Within r²SCAN, TiSi2 (space group P6422) (no spin) is found to have a density of 4.12 g/cm³, a cohesive energy of 5.18 eV/atom and a states at Fermi level of 0.387 per eV per atom. When TiSi2 (orthorhombic, Fddd) is measured, the density is 3.9 g/cm³.
Within GGA-PBEsol, intermetallic KAu2Cd4 (space group P42/mnm) is found to have a density of 9.18 g/cm³ and a states at Fermi level of 0.28 per eV per atom.
Within r²SCAN, CaPt4Si2 (space group Pnma) is found to have a density of 12.54 g/cm³, an energy above competing phases of 78 meV/atom, a cohesive energy of 5.77 eV/atom and a states at Fermi level of 0.40 per eV per atom.
Sc4SbTe3 (space group I4/mmm) was studied in r²SCAN, where its density equals 5.56 g/cm³, its energy above competing phases equals 52 meV/atom, its cohesive energy equals 4.44 eV/atom and its states at Fermi level equals 0.58 per eV per atom.
cesium aluminum telluride (Cs3AlTe3) (space group P21/c) was studied in r²SCAN, where its density equals 4.12 g/cm³, its energy above competing phases equals -67 meV/atom and its cohesive energy equals 2.96 eV/atom.
Within r2SCAN+rVV10, CdZn3Se4 (space group P-43m) is found to have a density of 5.43 g/cm³, an energy above competing phases of 13 meV/atom and a cohesive energy of 2.93 eV/atom.
molybdenum aluminum nitride (Mo3Al2N) (space group P4132) was studied in r²SCAN, where its density equals 7.46 g/cm³, its energy above competing phases equals 397 meV/atom, its cohesive energy equals 5.13 eV/atom and its states at Fermi level equals 0.76 per eV per atom.
Within r²SCAN, iron titanium tantalum oxide (FeTiTaO6) (space group P42nm) is found to have a density of 6.47 g/cm³, an energy above competing phases of 17 meV/atom and a cohesive energy of 6.58 eV/atom.
lead cobalt tin telluride (Pb23CoSn8Te32) (space group Cm) was studied in r2SCAN+rVV10, where its density equals 7.63 g/cm³, its energy above competing phases equals 25 meV/atom, its cohesive energy equals 3.28 eV/atom and its states at Fermi level equals 0.00 per eV per atom.
Within r²SCAN, tantalum vanadium beryllium carbide (Ta12V36BeC12) (space group Pm) (ISPIN = 1) is found to have a density of 9.35 g/cm³, a cohesive energy of 6.23 eV/atom and a states at Fermi level of 0.549 per eV per atom.
chalcopyrite ZnGeSb2 (space group I-42d) was studied in r2SCAN+rVV10, where its density equals 5.65 g/cm³, its energy above competing phases equals 15 meV/atom and its cohesive energy equals 2.86 eV/atom.
radium manganese arsenide (RaMn2As2) (space group I4/mmm) was studied in r²SCAN, where its density equals 6.62 g/cm³, its energy above competing phases equals -194 meV/atom and its cohesive energy equals 3.68 eV/atom.